Calculated properties

| formula | space group | system | method | result |
|---|---|---|---|---|
| Ca2MnO4 (dicalcium manganate) | I41/acd, No. 142 | (101) slab, terminated by O over CaO and Mn | r²SCAN+U | position of filled surface states above the valence band edge 0.56 eV; half the trace of the surface stress tensor (tensile positive) 0.5 N/m |
| Mg3ReH7 | P63/mmc, No. 194 | (21-30) slab, terminated by a half layer of H over 2 H (out of Mg2H3), Mg2H (out of Mg2H3), a half layer of H and Mg2Re2 | r²SCAN | position of filled surface states above the valence band edge 0.49 eV; half the trace of the surface stress tensor (tensile positive) 0.4 N/m |
| BaMnAsF | P4/nmm, No. 129 | (100) slab, terminated by BaMnAsF over BaMnAsF | r²SCAN | position of filled surface states above the valence band edge 0.12 eV; empty surface state depth below EC 0.11 eV; half the trace of the surface stress tensor (tensile positive) -0.2 N/m |
| NiInGaF6 | P312, No. 149 | (11-22) slab, terminated by F over NiInGaF4 | r²SCAN+U | position of filled surface states above the valence band edge 0.12 eV; empty surface state depth below EC 0.53 eV; half the trace of the surface stress tensor (tensile positive) 0.1 N/m |